Relaxed structures from a DFT study of B substituting for Si at the coincidence interface of tetragonal MoSi2(110) with O-terminated α-quartz SiO2(0001)

They can include metastable forms and reference structures, such as a clean host or a free molecule. Learned potentials proposed many of the starting structures, and made any amorphous part.

A periodic cell (BMo47O84Si128), relaxed in r2SCAN with the first 48 atoms held:
260
Lattice="13.5521 0 0 6.7438 11.755 0 -0.2335 0.089 22.9267" pbc="T T T"
Si 16.516 5.208 0.252
Si 14.206 8.975 0.281
Si 16.353 10.419 0.336
Si 7.395 2.476 0.444
Si 11.933 5.32 0.374
Si 7.378 5.059 0.493
Si 9.69 6.48 0.521
Si 7.354 10.395 0.459
Si 11.919 10.469 0.474
Mo 9.691 11.632 0.635
Si 2.939 2.711 0.666
Mo 9.672 3.852 0.741
Mo 14.16 3.919 0.703
Mo 7.372 7.801 0.739
Mo 16.52 7.82 0.676
Mo 18.681 11.581 0.721
Si 5.207 1.284 0.845
Mo 5.17 3.839 0.82
Si 14.221 6.475 0.783
Mo 11.906 7.844 0.814
Mo 14.148 11.671 0.774
Si 9.551 1.259 0.918
Si 5.196 6.381 0.853
Si 9.777 9.135 0.862
Si 18.684 9.075 0.961
Si 13.561 1.619 1.105
Si 11.735 5.017 20.385
Si 16.52 6.663 20.63
Si 7.005 3.799 20.745
Si 12.997 10.16 20.708
Si 10.858 0.272 20.845
Si 2.146 1.629 20.866
O 11.549 3.495 20.899
Si 7.978 8.313 20.953
O 2.802 5.294 21.49
O 13.618 8.91 21.526
O 2.365 0.235 21.636
O 16.378 7.924 21.607
O 7.434 2.557 21.688
O 6.739 5.064 21.739
O 11.591 6.006 21.662
O 17.234 10.795 21.851
O 12.468 11.173 21.883
O 11.331 1.356 22
O 8.478 7.139 22.009
O 7.2 9.367 21.969
O 1.94 2.75 22.056
Si 11.523 3.014 22.494
Si 4.029 0.563 2.948
Mo 1.799 1.885 2.885
Si 8.572 3.204 2.914
Si 13.046 3.307 2.929
Si 6.301 4.482 2.932
Si 10.803 4.502 2.86
Si 15.309 4.53 2.899
Mo 8.553 5.828 2.94
Si 10.819 7.132 2.943
Si 15.353 7.149 2.924
Si 8.514 8.412 2.939
Si 13.058 8.455 2.919
Si 8.55 11.037 2.895
Si 13.069 11.022 2.909
Si 17.547 11.035 2.891
Si 8.532 0.553 3.012
Mo 6.288 1.891 3.015
Mo 10.831 1.871 2.99
Si 4.047 3.23 2.967
Mo 4.035 5.832 3.011
Mo 13.071 5.842 2.96
Si 6.31 7.117 2.979
Si 17.535 8.422 3.023
Mo 6.294 9.728 3.017
Mo 10.785 9.746 3.022
Mo 15.324 9.73 3.01
Si 13.069 0.473 3.069
Si 5.185 1.247 5.199
Si 0.667 1.256 5.216
Si 9.708 1.256 5.218
Si 2.89 2.547 5.194
Si 7.429 2.55 5.238
Si 11.935 2.557 5.222
Mo 14.199 3.846 5.194
Mo 5.161 3.861 5.23
Mo 9.688 3.857 5.21
Si 7.439 5.164 5.198
Si 11.938 5.169 5.21
Si 16.448 5.171 5.23
Si 5.145 6.464 5.215
Si 9.659 6.451 5.183
Si 14.175 6.468 5.185
Mo 7.418 7.769 5.239
Mo 11.93 7.77 5.221
Mo 16.447 7.771 5.249
Si 5.161 9.085 5.245
Si 9.677 9.086 5.211
Si 14.197 9.094 5.202
Si 11.928 10.385 5.239
Si 16.428 10.377 5.22
Mo 9.647 11.711 5.212
Mo 14.177 11.695 5.245
Mo 18.698 11.692 5.243
Si 7.406 10.366 5.251
Si 4.034 0.578 7.442
Si 8.548 0.607 7.506
Si 13.047 0.604 7.475
Mo 1.764 1.899 7.459
Mo 6.292 1.905 7.473
Mo 10.804 1.926 7.472
Si 4.047 3.214 7.469
Si 8.567 3.211 7.521
Si 13.056 3.198 7.535
Si 6.286 4.504 7.493
Si 10.808 4.485 7.531
Si 15.314 4.496 7.524
Mo 4.016 5.824 7.475
Mo 8.548 5.793 7.483
Mo 13.073 5.805 7.477
Si 6.286 7.12 7.503
Si 10.804 7.114 7.45
Si 15.317 7.14 7.452
Si 8.543 8.407 7.497
Si 13.055 8.437 7.49
Mo 6.273 9.71 7.497
Mo 10.792 9.729 7.47
Mo 15.311 9.741 7.485
Si 8.514 11.022 7.491
Si 17.572 11.05 7.509
Si 13.06 11.058 7.547
Si 17.607 8.459 7.554
Si 2.927 2.433 9.643
Mo 5.126 3.859 9.634
Si 5.137 1.25 9.707
Si 9.772 1.283 9.747
Si 14.13 1.252 9.68
Si 7.45 5.094 9.734
Si 12.039 5.074 9.75
Si 9.715 6.441 9.689
Si 5.127 6.475 9.741
Si 14.179 6.468 9.7
Mo 7.444 7.718 9.732
Mo 11.951 7.744 9.665
Mo 16.433 7.841 9.706
Si 9.731 9.043 9.742
Si 16.391 10.48 9.746
Mo 9.578 11.662 9.653
Mo 18.689 11.685 9.656
Mo 14.106 11.76 9.744
Si 7.36 2.551 9.773
Mo 14.3 3.808 9.79
Mo 9.727 3.864 9.792
Si 2.937 5.256 9.75
Si 14.177 9.177 9.802
Si 7.361 10.326 9.774
Si 11.856 10.383 9.791
Mo 5.124 9.132 10.219
Mo 11.947 2.513 10.795
Si 2.127 3.935 11.841
O 10.046 3.693 11.929
Si 7.612 6.729 11.931
Si 16.628 8.762 11.928
Si 8.904 11.364 11.911
B 6.651 0.597 11.955
Si 12.292 7.587 11.992
O 3.597 3.234 12.271
O 5.461 1.244 12.383
O 18.231 8.819 12.533
O 12.494 2.02 12.591
O 8.724 5.858 12.74
O 7.553 11.79 12.721
O 13.573 6.928 12.753
O 9.583 10.219 12.825
O 6.308 6.699 12.948
O 15.76 9.714 12.9
O 7.543 0.265 12.954
O 15.343 4.905 13.11
Si 4.571 2.319 13.241
Si 9.434 4.45 13.218
O 11.371 8.184 13.188
Si 13.364 1.037 13.54
Si 5.525 7.936 13.646
Si 14.361 5.994 13.817
Si 10.438 9.329 13.847
Si 15.145 10.929 13.787
O 5.61 3.288 14.011
O 8.275 3.614 14.043
O 3.523 1.569 14.237
O 10.631 4.849 14.244
O 6.66 8.882 14.309
O 12.323 0.167 14.431
O 14.399 1.861 14.498
O 16.391 11.643 14.517
O 11.425 10.342 14.618
O 13.255 5.225 14.69
O 15.327 6.959 14.688
O 4.428 7.371 14.673
O 9.348 8.569 14.753
O 14.126 10.233 14.825
Si 6.929 3.477 14.951
Si 2.274 1.783 15.275
Si 11.779 5.09 15.35
Si 7.867 8.674 15.388
Si 17.758 11.785 15.376
Si 16.674 7.064 15.584
Si 12.71 10.263 15.601
O 6.694 4.81 15.843
O 7.004 2.195 15.949
O 2.46 3.187 16.032
O 7.602 7.279 16.111
O 11.453 6.46 16.159
O 2.306 0.538 16.308
O 10.847 1.359 16.271
O 11.869 3.822 16.344
O 3.369 5.66 16.332
O 17.962 10.476 16.319
O 12.587 8.89 16.419
O 7.849 9.922 16.391
O 12.65 11.574 16.526
O 16.488 8.291 16.618
Si 7.244 5.921 16.88
Si 6.558 1.169 17.124
Si 2.707 4.387 17.081
Si 11.293 2.589 17.21
Si 11.998 7.594 17.176
Si 8.484 11.115 17.263
Si 17.301 9.459 17.402
O 8.611 5.365 17.537
O 14.836 4.842 17.707
O 7.92 0.755 17.908
O 9.988 3.12 18.007
O 6.1 6.303 17.959
O 13.253 7.003 17.992
O 5.41 1.804 18.075
O 10.756 8.096 18.099
O 7.256 11.677 18.139
O 12.457 2.062 18.207
O 3.744 3.879 18.2
O 9.693 10.544 18.185
O 4.922 8.735 18.273
O 16.246 10.32 18.289
Si 9.347 4.46 18.65
Si 14.18 5.914 18.737
Si 5.556 7.415 19.013
Si 15.34 11.491 18.965
Si 13.243 0.945 19.07
Si 4.541 2.766 19.054
Si 10.355 9.342 19.06
O 10.557 5.322 19.306
O 15.38 6.686 19.474
O 8.216 4.061 19.722
O 13.209 5.116 19.743
O 11.717 9.813 19.781
O 14.139 10.837 19.805
O 9.577 0.611 19.933
O 3.437 1.949 19.924
O 4.425 6.712 19.905
O 6.853 7.838 19.904
O 18.901 11.813 19.907
O 0.764 1.676 20.026
O 5.604 3.511 20.003
O 9.256 8.881 20.165

A periodic cell (BMo47O84Si128), relaxed in r2SCAN with the first 48 atoms held:
260
Lattice="13.5521 0 0 6.7438 11.755 0 -0.2335 0.089 22.9267" pbc="T T T"
Si 16.516 5.208 0.252
Si 14.206 8.975 0.281
Si 16.353 10.419 0.336
Si 7.395 2.476 0.444
Si 11.933 5.32 0.374
Si 7.378 5.059 0.493
Si 9.69 6.48 0.521
Si 7.354 10.395 0.459
Si 11.919 10.469 0.474
Mo 9.691 11.632 0.635
Si 2.939 2.711 0.666
Mo 9.672 3.852 0.741
Mo 14.16 3.919 0.703
Mo 7.372 7.801 0.739
Mo 16.52 7.82 0.676
Mo 18.681 11.581 0.721
Si 5.207 1.284 0.845
Mo 5.17 3.839 0.82
Si 14.221 6.475 0.783
Mo 11.906 7.844 0.814
Mo 14.148 11.671 0.774
Si 9.551 1.259 0.918
Si 5.196 6.381 0.853
Si 9.777 9.135 0.862
Si 18.684 9.075 0.961
Si 13.561 1.619 1.105
Si 11.735 5.017 20.385
Si 16.52 6.663 20.63
Si 7.005 3.799 20.745
Si 12.997 10.16 20.708
Si 10.858 0.272 20.845
Si 2.146 1.629 20.866
O 11.549 3.495 20.899
Si 7.978 8.313 20.953
O 2.802 5.294 21.49
O 13.618 8.91 21.526
O 2.365 0.235 21.636
O 16.378 7.924 21.607
O 7.434 2.557 21.688
O 6.739 5.064 21.739
O 11.591 6.006 21.662
O 17.234 10.795 21.851
O 12.468 11.173 21.883
O 11.331 1.356 22
O 8.478 7.139 22.009
O 7.2 9.367 21.969
O 1.94 2.75 22.056
Si 11.523 3.014 22.494
Si 4.027 0.566 2.945
Mo 1.799 1.888 2.89
Si 8.572 3.208 2.912
Si 13.051 3.308 2.93
Si 6.297 4.482 2.936
Si 10.804 4.504 2.858
Si 15.311 4.53 2.908
Mo 8.551 5.829 2.946
Si 10.819 7.131 2.94
Si 15.351 7.146 2.909
Si 8.514 8.411 2.928
Si 13.057 8.455 2.914
Si 8.549 11.039 2.891
Si 13.067 11.024 2.901
Si 17.548 11.038 2.883
Si 8.531 0.556 3.006
Mo 6.286 1.897 3.016
Mo 10.833 1.875 2.989
Si 4.047 3.234 2.974
Mo 4.034 5.833 3.019
Mo 13.071 5.842 2.961
Si 6.308 7.114 2.977
Si 17.532 8.422 3.013
Mo 6.298 9.729 3.015
Mo 10.784 9.745 3.019
Mo 15.325 9.728 3.007
Si 13.071 0.475 3.067
Si 0.668 1.264 5.212
Si 5.183 1.254 5.195
Si 9.713 1.265 5.205
Si 2.895 2.554 5.206
Si 7.428 2.553 5.234
Si 11.943 2.562 5.22
Mo 9.688 3.862 5.216
Mo 14.205 3.854 5.203
Si 7.438 5.153 5.202
Si 11.941 5.169 5.211
Si 9.661 6.45 5.179
Si 5.139 6.459 5.216
Si 14.176 6.467 5.178
Mo 7.41 7.765 5.24
Mo 11.929 7.77 5.219
Mo 16.445 7.773 5.243
Si 5.17 9.089 5.213
Si 9.674 9.085 5.199
Si 14.19 9.099 5.189
Si 11.922 10.387 5.222
Si 16.422 10.397 5.197
Mo 9.644 11.71 5.208
Mo 14.174 11.7 5.232
Mo 18.698 11.692 5.238
Mo 5.161 3.866 5.252
Si 2.907 5.179 5.275
Si 7.404 10.367 5.254
Si 4.026 0.582 7.423
Si 6.367 7.02 7.431
Si 15.299 7.151 7.446
Si 17.481 8.543 7.384
Si 8.567 0.616 7.463
Si 13.057 0.595 7.473
Mo 1.77 1.897 7.456
Mo 6.303 1.893 7.475
Mo 10.812 1.924 7.455
Si 4.049 3.234 7.52
Si 8.576 3.205 7.514
Si 13.061 3.2 7.549
Si 10.822 4.481 7.537
Mo 4.041 5.843 7.535
Mo 8.554 5.784 7.498
Mo 13.076 5.817 7.477
Si 10.801 7.107 7.456
Si 8.54 8.419 7.477
Si 13.047 8.439 7.478
Mo 6.245 9.707 7.489
Mo 10.78 9.726 7.454
Mo 15.3 9.773 7.473
Si 8.506 11.028 7.481
Si 13.036 11.052 7.498
Si 17.577 11.081 7.516
Si 6.272 4.483 7.578
Si 15.331 4.504 7.558
B 5.126 7.791 8.86
Si 5.123 1.233 9.63
Mo 16.439 7.9 9.645
Mo 9.593 11.662 9.646
Si 9.793 1.279 9.73
Si 14.142 1.276 9.679
Si 2.875 2.433 9.659
Si 9.692 6.436 9.712
Si 14.214 6.477 9.701
Mo 7.402 7.779 9.673
Mo 11.952 7.755 9.662
Si 9.703 9.035 9.721
Si 14.199 9.144 9.749
Si 7.377 10.363 9.747
Mo 14.132 11.727 9.684
Mo 18.718 11.713 9.664
Si 7.389 2.541 9.754
Mo 5.144 3.747 9.752
Mo 14.279 3.829 9.764
Mo 9.73 3.853 9.791
Si 7.467 5.085 9.775
Si 12.039 5.08 9.751
Si 3.01 5.371 9.835
Si 11.848 10.359 9.751
Si 16.43 10.482 9.769
Mo 5.224 9.208 10.506
Mo 11.977 2.499 10.782
Si 2.335 4.127 11.734
Si 7.52 6.643 11.832
Si 6.794 0.529 11.922
O 10.033 3.703 11.931
Si 16.608 8.66 11.922
Si 8.953 11.353 11.919
Si 12.334 7.565 11.984
O 3.764 3.33 12.214
O 5.472 1.278 12.549
O 12.529 2.005 12.586
O 18.232 8.805 12.579
O 8.678 5.875 12.701
O 13.636 6.939 12.739
O 0.89 0.065 12.754
O 9.616 10.181 12.818
O 6.228 6.623 12.869
O 15.75 9.592 12.933
O 15.398 4.913 13.095
O 7.709 0.212 13.226
Si 9.419 4.486 13.2
O 11.394 8.129 13.182
Si 4.574 2.411 13.302
Si 13.4 1.041 13.551
Si 5.54 7.859 13.646
Si 14.399 5.98 13.807
Si 10.479 9.291 13.837
Si 15.25 10.752 13.947
O 8.27 3.637 14.031
O 5.598 3.352 14.115
O 3.466 1.67 14.225
O 10.611 4.906 14.233
O 6.713 8.766 14.293
O 12.385 0.12 14.427
O 14.364 1.88 14.563
O 13.253 5.221 14.643
O 11.501 10.306 14.567
O 15.339 6.93 14.729
O 4.447 7.31 14.678
O 16.519 11.386 14.677
O 9.401 8.546 14.771
O 14.183 10.064 14.938
Si 6.954 3.568 14.986
Si 2.254 1.865 15.303
Si 11.781 5.125 15.324
Si 7.917 8.705 15.393
Si 17.887 11.742 15.451
Si 16.691 7.089 15.609
Si 12.731 10.264 15.622
O 6.756 4.966 15.78
O 7.05 2.341 16.048
O 2.453 3.297 15.998
O 11.489 6.508 16.129
O 10.903 1.386 16.218
O 7.891 10.069 16.236
O 11.856 3.869 16.339
O 7.665 7.417 16.301
O 2.352 0.662 16.386
O 12.697 11.675 16.391
O 3.382 5.743 16.454
O 18.167 10.529 16.493
O 16.547 8.395 16.55
O 12.501 8.986 16.555
Si 7.29 5.983 16.915
Si 6.583 1.216 17.119
Si 2.71 4.428 17.114
Si 11.318 2.606 17.188
Si 11.981 7.608 17.21
Si 8.511 11.166 17.24
Si 17.361 9.484 17.443
O 8.638 5.351 17.534
O 14.829 4.843 17.736
O 7.926 0.743 17.9
O 10.006 3.1 18.003
O 6.117 6.266 17.991
O 13.257 7.015 17.992
O 5.414 1.777 18.091
O 9.7 10.511 18.136
O 7.275 11.663 18.145
O 12.487 2.067 18.176
O 3.745 3.857 18.201
O 10.73 8.039 18.157
O 4.914 8.69 18.329
O 16.267 10.33 18.298
Si 9.357 4.437 18.649
Si 14.177 5.93 18.748
Si 5.563 7.374 19.044
Si 15.344 11.49 18.968
Si 13.252 0.945 19.057
Si 4.545 2.752 19.059
Si 10.35 9.335 19.06
O 10.562 5.307 19.302
O 15.387 6.704 19.468
O 8.218 4.047 19.715
O 13.211 5.133 19.757
O 11.714 9.818 19.775
O 14.14 10.831 19.801
O 9.57 0.615 19.943
O 3.441 1.939 19.929
O 4.435 6.668 19.932
O 6.861 7.813 19.917
O 18.895 11.827 19.892
O 0.766 1.677 20.021
O 5.605 3.507 20.004
O 9.242 8.912 20.171

A periodic cell (BMo47O84Si128), relaxed in r2SCAN with the first 48 atoms held:
260
Lattice="13.5521 0 0 6.7438 11.755 0 -0.2335 0.089 22.9267" pbc="T T T"
Si 16.516 5.208 0.252
Si 14.206 8.975 0.281
Si 16.353 10.419 0.336
Si 7.395 2.476 0.444
Si 11.933 5.32 0.374
Si 7.378 5.059 0.493
Si 9.69 6.48 0.521
Si 7.354 10.395 0.459
Si 11.919 10.469 0.474
Mo 9.691 11.632 0.635
Si 2.939 2.711 0.666
Mo 9.672 3.852 0.741
Mo 14.16 3.919 0.703
Mo 7.372 7.801 0.739
Mo 16.52 7.82 0.676
Mo 18.681 11.581 0.721
Si 5.207 1.284 0.845
Mo 5.17 3.839 0.82
Si 14.221 6.475 0.783
Mo 11.906 7.844 0.814
Mo 14.148 11.671 0.774
Si 9.551 1.259 0.918
Si 5.196 6.381 0.853
Si 9.777 9.135 0.862
Si 18.684 9.075 0.961
Si 13.561 1.619 1.105
Si 11.735 5.017 20.385
Si 16.52 6.663 20.63
Si 7.005 3.799 20.745
Si 12.997 10.16 20.708
Si 10.858 0.272 20.845
Si 2.146 1.629 20.866
O 11.549 3.495 20.899
Si 7.978 8.313 20.953
O 2.802 5.294 21.49
O 13.618 8.91 21.526
O 2.365 0.235 21.636
O 16.378 7.924 21.607
O 7.434 2.557 21.688
O 6.739 5.064 21.739
O 11.591 6.006 21.662
O 17.234 10.795 21.851
O 12.468 11.173 21.883
O 11.331 1.356 22
O 8.478 7.139 22.009
O 7.2 9.367 21.969
O 1.94 2.75 22.056
Si 11.523 3.014 22.494
Si 4.031 0.562 2.946
Mo 1.802 1.883 2.888
Si 8.577 3.203 2.911
Si 13.051 3.306 2.922
Si 6.303 4.478 2.932
Si 10.807 4.499 2.853
Si 15.318 4.529 2.883
Mo 8.557 5.824 2.94
Si 10.821 7.13 2.938
Si 15.36 7.147 2.92
Si 8.516 8.409 2.936
Si 13.064 8.454 2.912
Si 8.555 11.035 2.895
Si 13.073 11.02 2.904
Si 17.552 11.03 2.882
Si 8.537 0.552 3.007
Mo 6.292 1.889 3.012
Mo 10.838 1.868 2.985
Si 4.049 3.225 2.971
Mo 4.04 5.829 3.01
Mo 13.076 5.839 2.959
Si 6.314 7.114 2.978
Si 17.54 8.419 3.021
Mo 6.299 9.726 3.019
Mo 10.789 9.745 3.02
Mo 15.331 9.728 3.005
Si 13.077 0.468 3.065
Si 5.191 1.242 5.193
Si 0.682 1.254 5.209
Si 9.726 1.252 5.207
Si 2.891 2.542 5.225
Si 7.439 2.55 5.227
Si 11.94 2.546 5.203
Mo 9.699 3.849 5.21
Mo 14.205 3.842 5.185
Mo 5.165 3.853 5.232
Si 2.907 5.165 5.223
Si 7.443 5.158 5.196
Si 11.936 5.174 5.191
Si 9.662 6.447 5.178
Si 5.152 6.456 5.212
Si 14.187 6.469 5.175
Mo 7.425 7.761 5.237
Mo 11.941 7.765 5.211
Mo 16.456 7.767 5.247
Si 5.173 9.077 5.243
Si 9.687 9.078 5.206
Si 14.209 9.092 5.191
Si 11.936 10.381 5.226
Si 16.44 10.373 5.207
Mo 9.654 11.707 5.215
Mo 14.191 11.696 5.234
Mo 18.712 11.691 5.244
Si 7.427 10.353 5.251
Si 13.136 0.477 7.429
Si 4.031 0.568 7.446
Si 13.06 3.298 7.396
Si 10.81 7.105 7.439
Si 15.33 7.142 7.449
Mo 10.816 9.701 7.446
Si 8.584 0.61 7.465
Mo 1.752 1.891 7.474
Mo 6.319 1.893 7.466
Mo 10.852 1.942 7.498
Si 4.043 3.189 7.494
Si 8.59 3.201 7.511
Si 6.287 4.49 7.492
Si 10.804 4.498 7.541
Si 15.334 4.506 7.51
Mo 4.024 5.814 7.473
Mo 8.554 5.78 7.482
Mo 13.078 5.806 7.459
Si 6.294 7.102 7.497
Si 8.559 8.398 7.494
Si 13.073 8.432 7.47
Mo 6.293 9.692 7.497
Mo 15.33 9.751 7.479
Si 8.55 11.018 7.537
Si 13.066 11.044 7.503
Si 17.59 11.036 7.495
Si 17.619 8.45 7.556
B 13.144 1.889 8.928
Si 5.129 1.243 9.629
Mo 5.116 3.835 9.64
Mo 11.981 7.715 9.64
Mo 18.702 11.714 9.605
Si 9.775 1.277 9.74
Si 2.851 2.315 9.709
Si 7.356 2.566 9.731
Mo 14.282 3.81 9.729
Si 7.436 5.109 9.73
Si 2.939 5.246 9.75
Si 9.716 6.442 9.68
Si 14.197 6.424 9.688
Si 5.131 6.462 9.738
Mo 7.448 7.713 9.714
Mo 16.445 7.838 9.706
Si 9.743 9.001 9.749
Si 16.45 10.492 9.746
Mo 9.702 11.554 9.662
Mo 14.151 11.741 9.693
Mo 9.708 3.873 9.819
Si 12.04 5.079 9.761
Si 14.203 9.141 9.754
Si 7.401 10.337 9.79
Si 11.882 10.339 9.752
Mo 5.145 9.142 10.216
Mo 11.959 2.481 10.726
Si 15.633 3.926 11.803
Si 6.755 0.565 11.914
O 9.895 3.749 11.939
Si 7.589 6.754 11.922
Si 16.648 8.757 11.926
Si 8.876 11.336 11.888
Si 12.29 7.583 11.971
O 3.583 3.309 12.277
O 5.424 1.329 12.509
O 12.497 1.985 12.518
O 18.245 8.841 12.538
O 0.824 0.063 12.722
O 8.702 5.95 12.791
O 13.575 6.973 12.763
O 9.534 10.206 12.847
O 6.262 6.685 12.905
O 15.763 9.662 12.93
O 15.269 4.892 13.075
O 11.318 8.152 13.139
O 7.639 0.24 13.238
Si 9.359 4.508 13.243
Si 4.496 2.415 13.301
Si 13.359 1.044 13.521
Si 5.524 7.925 13.636
Si 14.338 5.999 13.812
Si 10.434 9.317 13.829
Si 15.214 10.797 13.948
O 8.191 3.668 14.047
O 5.519 3.371 14.101
O 3.45 1.623 14.254
O 10.577 4.85 14.27
O 6.688 8.834 14.301
O 12.337 0.157 14.42
O 14.341 1.894 14.513
O 11.486 10.316 14.54
O 13.205 5.255 14.674
O 15.327 6.926 14.701
O 4.423 7.36 14.657
O 16.464 11.456 14.688
O 9.381 8.571 14.793
O 14.164 10.069 14.928
Si 6.873 3.547 14.99
Si 2.213 1.84 15.294
Si 11.743 5.104 15.356
Si 7.887 8.696 15.399
Si 17.851 11.748 15.454
Si 16.677 7.081 15.586
Si 12.705 10.242 15.608
O 6.675 4.904 15.844
O 6.983 2.278 15.999
O 2.412 3.263 16.01
O 11.421 6.466 16.178
O 7.625 7.354 16.218
O 10.889 1.36 16.276
O 7.851 10.004 16.323
O 2.281 0.622 16.358
O 11.865 3.837 16.351
O 3.379 5.71 16.39
O 18.129 10.492 16.444
O 12.666 11.616 16.438
O 12.472 8.932 16.492
O 16.52 8.354 16.571
Si 7.256 5.959 16.914
Si 6.55 1.185 17.116
Si 2.7 4.42 17.094
Si 11.309 2.597 17.217
Si 11.951 7.59 17.213
Si 8.483 11.146 17.261
Si 17.337 9.469 17.43
O 8.618 5.354 17.536
O 14.83 4.864 17.722
O 7.907 0.75 17.9
O 9.993 3.108 18.011
O 6.104 6.285 17.996
O 13.237 7.017 17.997
O 5.391 1.769 18.085
O 12.475 2.074 18.213
O 3.738 3.861 18.187
O 10.715 8.056 18.16
O 9.695 10.535 18.157
O 7.257 11.661 18.165
O 4.899 8.703 18.33
O 16.251 10.335 18.275
Si 9.351 4.45 18.652
Si 14.173 5.937 18.746
Si 5.555 7.391 19.046
Si 15.337 11.495 18.96
Si 13.245 0.946 19.077
Si 4.538 2.758 19.052
Si 10.345 9.349 19.068
O 10.563 5.315 19.301
O 15.383 6.708 19.471
O 8.222 4.059 19.727
O 13.211 5.131 19.754
O 11.716 9.822 19.774
O 14.142 10.832 19.803
O 9.575 0.611 19.932
O 3.437 1.95 19.929
O 4.435 6.676 19.936
O 6.859 7.827 19.914
O 18.899 11.816 19.906
O 0.764 1.681 20.031
O 5.611 3.508 19.989
O 9.243 8.92 20.181
